Calculated properties

## PdSbAs in Pmn21, +1.6% biaxial strain in the (001) plane
SevenNet-0 (machine-learned potential) results
remark: doubtful: it relaxed to a cell whose proportions differ from the given one's by over 8%
lowest zone-center optical phonon frequency (negative if imaginary): 31.36 cm⁻¹

## monoclinic Ti$_2$V$_3$C$_4$ in C2/m
HISS results
calculated electronic band gap: 0.00 eV

## tetragonal Cu$_2$GaAlS$_4$ in I$\bar{4}$2m
r2SCAN meta-GGA results
remark: without LO-TO splitting
highest-frequency Γ mode without LO–TO splitting: 447 cm⁻¹

## Pb2MgSnSe4 in P2/m, +0.75% uniaxial strain along [010]
CHGNet 0.3.0 (machine-learned potential) results
remark: without LO-TO splitting
highest-frequency Γ mode without LO–TO splitting: 129 cm⁻¹

## orthorhombic ordered Mg$_{0.75}$Zn$_{0.25}$Se in Amm2, +1% equibiaxial strain in (010)
optPBE-vdW results
energy relative to the unstrained structure: 1.167 meV atom⁻¹
direction-averaged in-plane stress σ$_{ip}$ (positive for tension): 0.702 GPa

## RaMgPH in P3m1, +0.5% biaxial strain in the (0001) plane
r2SCAN meta-GGA results
energy relative to the unstrained structure: 0.401 meV atom⁻¹
direction-averaged in-plane stress σ$_{ip}$ (positive for tension): 0.553 GPa

## tetragonal SrAgPdGe$_2$ in I$\bar{4}$m2
WC results
atomic volume: 20.5 A^3/atom

## Al5PAs2Sb2 in Imm2
PET-OMat-S (machine-learned potential) results
Debye characteristic temperature from elastic data: 351.7 K

## tetragonal AgZn$_2$InO$_4$ in I$\bar{4}$2m
DFT-LDA results
atomic volume: 13.2 A^3/atom

## tetragonal YCu$_2$Ga$_2$ in I4/mmm
DFT (PBEsol) results
formation energy per atom: -0.44 eV/atom

## MnAl in P4/mmm
PBEsol+DMFT results
maximum dynamically screened moment of a d shell in the paramagnetic state: 1.943 Bohr magnetons
largest equal-time local magnetic moment of any d shell: 2.554 Bohr magnetons

## ReB2-type ruthenium diboride, +2% strain along the [0001] axis, no transverse cell relaxation
r²SCAN+SOC results
energy relative to the unstrained structure: 9.107 meV atom⁻¹
uniaxial stress (tension positive): 16.21 GPa

## hexagonal Ta$_3$WN$_4$ in P$\bar{6}$m2
RPA@r²SCAN results
formation energy per atom: -0.97 eV/atom

## cubic Ru$_2$MnGa in Fm$\bar{3}$m, fixed Co$_2$MnGa cell
r²SCAN+rVV10 results
magnetic moment per atom: 0.54 μ_B/atom

## hexagonal dilithium peroxide
r2SCAN meta-GGA results
lattice thermal conductivity perpendicular to the c axis at 300 K: 7.672 W/(m·K)

## tetragonal TiTa$_3$ in P4/nmm
PBEsol+DMFT results
calculated electronic band gap: 0.00 eV

## SrO2 in Immm, at 7.5 GPa
DFT (PBEsol) results
lowest zone-center optical phonon frequency (negative if imaginary): 205.0 cm⁻¹

## monoclinic Mg$_2$Cd$_2$ZnS$_5$ in Cm
HSE06 hybrid DFT results
compression modulus: 62 GPa

## trigonal Cu$_3$Rh$_4$Ge$_2$ in P$\bar{3}$m1
MACE-MPA-0 (machine-learned potential) results
atomic volume: 13.4 A^3/atom

## monoclinic Tl$_2$PdHgCl$_6$ in C2/m, [001]–[010] shear strain: +3%
r2SCAN meta-GGA results
ε$_s$: 11.2

## tetragonal Hf$_4$ZrCu in P4/mmm
DFT (PBEsol) results
compression modulus: 113 GPa

## tetragonal VAu$_3$ in I4/mmm
optPBE-vdW results
remark: not the ground state
magnetic moment per atom: 0.63 μ_B/atom

## tetragonal ScHf$_2$Cu$_3$ in P4/mmm
AM05 results
atomic volume: 16.4 A^3/atom

## hexagonal NbRuGe in P$\bar{6}$m2
rev-vdW-DF2 results
atomic volume: 15.7 A^3/atom